Computed values

Q: What does r2SCAN give for the (20-1) surface of Y2MnCoSi2C (Cm) (Y-terminated, with Co beneath)?
A: The work function is 2.5 eV.

Q: What does r2SCAN give for the (110) surface of half-Heusler ZrPtSn (ZrPtSn-terminated, with ZrPtSn beneath)?
A: The work function is 4.2 eV.